{"formula": "2H-AuAlO2", "sg": "P63/mmc", "xc": "HSE06", "calculated Eg [eV]": 1.8}
{"formula": "orthorhombic Bi2SiO5(310)", "sg": "Cmc21", "xc": "r²SCAN", "E_vac − E_VBM [eV]": 6.1}
{"formula": "KNbO2", "sg": "P63/mmc", "xc": "HSE06", "calculated minimum direct energy gap [eV]": 2.27}
{"formula": "Ag2ZnGeTe4", "sg": "Pc", "xc": "HSE06", "calculated minimum direct energy gap [eV]": 1.03}
{"formula": "Tl3MoF6", "sg": "R-3", "xc": "r2SCAN+U", "remark": "the magnetic order is undecided", "net spin moment [μB/atom]": 0.3}
{"formula": "ZrGeSi", "sg": "Cmcm", "case": "(131) surface", "xc": "r²SCAN", "E_vac − EF [eV]": 4.3}
{"formula": "Ni2RhIr2(013)", "sg": "Immm", "xc": "r²SCAN", "surface energy [J m-2]": 2.5}
{"formula": "Fe3Ni", "sg": "Cmmm", "xc": "r²SCAN", "modulus of rigidity [GPa]": 52, "Young's modulus E [GPa]": 144}
{"formula": "BeTe", "sg": "P63mc", "xc": "r²SCAN", "heat of formation [eV atom⁻¹]": -0.5}
{"formula": "Cr3Re2C4", "sg": "R3m", "xc": "PBEsol", "net spin moment [μB/atom]": 0.0}
{"formula": "La3Cu9Zn2", "sg": "Immm", "xc": "r²SCAN", "heat of formation [eV atom⁻¹]": -0.2}
{"formula": "ZrNb7(321)", "sg": "Im-3m", "xc": "r²SCAN", "surface energy [J m-2]": 2.2}